{"compound": "SiPh(OMe)3 adsorbed on Si0.5Ge0.5(100)-(2×1), with one H on each dimer atom", "system": "associative (non-dissociative) adsorption at 0.41 nm⁻²", "method": "rev-vdW-DF2//r2SCAN+rVV10", "remark": "not checked against measurements; one random arrangement of the alloy", "adsorption energy (negative if bound) [eV]": -0.49}
{"compound": "hexafluorobutadiene adsorbed on bare α-Al2O3(0001)", "system": "coverage 0.73 per nm², intact", "method": "RPBE-D3//r2SCAN+rVV10", "remark": "not checked against measurements", "adsorption energy (negative if bound) [eV]": -0.77}
{"compound": "GaMe3 adsorbed on α-cristobalite SiO2(101) with 4.9 Si-CH3 per nm²", "system": "associative (non-dissociative) adsorption at 0.61 nm⁻²", "method": "r2SCAN+rVV10", "remark": "not checked against measurements", "adsorption energy (negative if bound) [eV]": -0.40}
{"compound": "HF on Ru(0001) with 5.9 preadsorbed N atoms per nm²", "system": "simulation cell of 1.02 nm² in the surface plane", "method": "rev-vdW-DF2", "remark": "this method missed its lab check on clean surfaces", "adsorption energy E_ads (negative = bound) [eV]": -0.37, "E_ads − E_ads(clean surface), positive if weaker [eV]": -0.16}
{"compound": "AlEt3 adsorbed on bare Co(0001)", "system": "coverage 1.19 per nm², intact", "method": "r2SCAN+rVV10", "remark": "this method missed its lab check; partly dissociated, with a bond stretched by over 18%; counts from the monomer, though the vapour can be largely dimers; at best metastable, as a reacted form is lower in r2SCAN+rVV10", "adsorption energy (negative if bound) [eV]": -1.96}
{"compound": "SiH2(NHtBu)2 adsorbed on bare Ge(100), with buckled dimers (p(2×2))", "system": "associative (non-dissociative) adsorption at 0.39 nm⁻²", "method": "ωB97M-V//r2SCAN+rVV10", "remark": "the same calculation in r2SCAN+rVV10 missed its lab check", "adsorption energy (negative if bound) [eV]": -1.60}
{"compound": "atomic Br adsorbed on Si-terminated C54-TiSi2(111)", "method": "optB88-vdW//rev-vdW-DF2", "remark": "the same calculation in rev-vdW-DF2 missed its lab check", "adsorption energy E_ads (negative = bound) [eV]": -2.84, "ΔE_f [HBr(g)/H2(g) reference] [eV]": -1.22}
{"compound": "adsorbed CH4 on Al/Sc-terminated Al3Sc(111)", "method": "RPBE//rev-vdW-DF2", "remark": "the same calculation in rev-vdW-DF2 missed its lab check", "adsorption energy E_ads (negative = bound) [eV]": 0.10}
{"compound": "adsorbed CH3 on Hf/N-terminated HfN(100)", "method": "rev-vdW-DF2", "remark": "this method missed its lab check; the program warned about an electronic state", "adsorption energy E_ads (negative = bound) [eV]": -2.48, "ΔE_f [CH4(g)/H2(g) reference] [eV]": -0.02}
{"compound": "CF3/NiSi(010) adsorption system, bare substrate, Pnma axes with b < a and b < c", "system": "associative (non-dissociative) adsorption at 0.89 nm⁻²", "method": "r2SCAN+rVV10", "remark": "not checked against measurements; the thin slab distorts; the surface is metastable, as it has a lower form; at best metastable, as a reacted form is lower in r2SCAN+rVV10", "adsorption energy (negative if bound) [eV]": -2.71}
{"compound": "Hf(NMe2)4 adsorbed on β-Si3N4(0001) with 6.0 NH2 and 6.0 NH per nm²", "system": "associative (non-dissociative) adsorption at 0.67 nm⁻²", "method": "r2SCAN+rVV10", "remark": "not checked against measurements", "adsorption energy (negative if bound) [eV]": -0.92}
{"compound": "IrCp(CO)2 adsorbed on Ir(111)", "method": "RPBE//rev-vdW-DF2", "remark": "the same calculation in rev-vdW-DF2 missed its lab check", "adsorption energy E_ads (negative = bound) [eV]": -1.36, "formation energy relative to Ir(s), CH4(g), H2O(g) and H2(g) [eV]": 9.33}
{"compound": "SiH2Cl2 adsorbed on Si-terminated MnP-type RhSi(011) (axes b < a < c)", "method": "optB88-vdW//rev-vdW-DF2", "remark": "the same calculation in rev-vdW-DF2 missed its lab check; some starts fell apart, so it may be short-lived", "adsorption energy E_ads (negative = bound) [eV]": -0.54, "E_form (ref. HCl(g), SiH4(g), H2(g)) [eV]": -2.19}
{"compound": "MgCp2 adsorbed on hydroxylated wurtzite ZnO(10-10), with 3.0 terminal OH, 3.0 bridging OH and 3.0 H2O per nm²", "system": "associative (non-dissociative) adsorption at 0.75 nm⁻²", "method": "RPBE-D3//r2SCAN+rVV10", "remark": "not checked against measurements; partly dissociated, with a bond stretched by over 18%; the gap nearly closes, so it's sensitive to the cell and method; a bond of the surface opens", "adsorption energy (negative if bound) [eV]": -1.42}
{"compound": "Mo(CO)6 adsorbate on a clean TiN(100) substrate", "system": "associative (non-dissociative) adsorption at 0.86 nm⁻²", "method": "RPA@PBEsol//r2SCAN+rVV10", "remark": "not checked against measurements", "adsorption energy (negative if bound) [eV]": -0.74}
{"compound": "SiH2Cl2/Mo(110)", "method": "rev-vdW-DF2", "remark": "this method missed its lab check; some starts fell apart, so it may be short-lived", "adsorption energy E_ads (negative = bound) [eV]": -2.57, "E_form (ref. HCl(g), SiH4(g), H2(g)) [eV]": -4.17}
{"compound": "adsorption structure of H2O on bare, non-hydroxylated m-ZrO2(-111)", "system": "associative (non-dissociative) adsorption at 0.75 nm⁻²", "method": "RPA+rSE@PBEsol//r2SCAN+rVV10", "remark": "not checked against measurements; at best metastable, as a reacted form is lower in r2SCAN+rVV10", "adsorption energy (negative if bound) [eV]": -1.28}
{"compound": "Ta(NMe2)5 adsorbed on W(110), with half a layer of O in threefold hollows (2×1)", "system": "associative (non-dissociative) adsorption at 0.88 nm⁻²", "method": "r2SCAN+rVV10", "remark": "not checked against measurements", "adsorption energy (negative if bound) [eV]": -1.38}
{"compound": "SiBr3N(CH3)2 adsorbed on Si-terminated tetragonal MoSi2(112)", "method": "RPBE//rev-vdW-DF2", "remark": "the same calculation in rev-vdW-DF2 missed its lab check", "adsorption energy E_ads (negative = bound) [eV]": 0.41, "E_form relative to CH4, NH3, SiH4, HBr and H2 gases [eV]": 0.33}
{"compound": "AlH(CH3)Br on Al-terminated Al3Ti(110)", "method": "optB88-vdW//rev-vdW-DF2", "remark": "the same calculation in rev-vdW-DF2 missed its lab check", "adsorption energy E_ads (negative = bound) [eV]": -1.81, "formation energy relative to Al(s), HBr(g), CH4(g) and H2(g) [eV]": -2.03}
{"compound": "cyclo[CH2CH2CH2CH2CH2] on Ru/Si-terminated CsCl-type RuSi(110)", "method": "r2SCAN+rVV10//rev-vdW-DF2", "remark": "the same calculation in rev-vdW-DF2 missed its lab check", "adsorption energy E_ads (negative = bound) [eV]": -0.66, "ΔE_f [CH4(g)/H2(g) reference] [eV]": 3.27}
{"compound": "SiCl4 adsorbed on amorphous Si2N2O with 1.7 NH2, 3.4 OH and 3.4 NH per nm²", "system": "coverage 0.85 per nm², intact", "method": "RPBE-D3//r2SCAN+rVV10", "remark": "not checked against measurements; one small patch, and a learned potential made the glass; the surface is metastable, as it has a lower form", "adsorption energy (negative if bound) [eV]": -0.42}
{"compound": "COS adsorbed on bare Rh(111)", "system": "coverage 1.01 per nm², intact", "method": "rev-vdW-DF2", "remark": "the same calculation in r2SCAN+rVV10 missed its lab check; at best metastable, as a reacted form is lower in r2SCAN+rVV10", "adsorption energy (negative if bound) [eV]": -0.68}
{"compound": "RuCp2 adsorbed on Si(100)-(2×1), with one Cl on each dimer atom", "system": "associative (non-dissociative) adsorption at 0.85 nm⁻²", "method": "RPA@PBEsol//r2SCAN+rVV10", "remark": "not checked against measurements", "adsorption energy (negative if bound) [eV]": -0.43}